formula  case  theory  remark  effective correlation energy U (charge +1) [eV]  effective correlation energy U (charge 0) [eV]
interstitial O near the interface of SiO2 on 4H-SiC(11-20)  0.0 Å into the amorphous SiO2 from interface 1, bonded to 3 Si at charge +2, bonded to 2 Si at charge -2  r2SCAN meta-GGA  one site in one model; includes a wider rearrangement of the stack; the defect moves or rebonds away from this site; its depth differs with its charge; the same calculation in HSE06 missed its lab check  -0.42  2.29